{"formula": "reaction Ru(C6H6)(tmm)* + O* → Ru(tmm)* + cyclo[CH(O)CHCHCHCHCH]* on Ru(0001)", "case": "tmm: trimethylenemethane", "xc": "r2SCAN+rVV10//rev-vdW-DF2", "remark": "the same calculation in rev-vdW-DF2 missed its lab check; only an estimate, as no saddle converged", "E_a relative to separately adsorbed reactants [eV]": 1.46}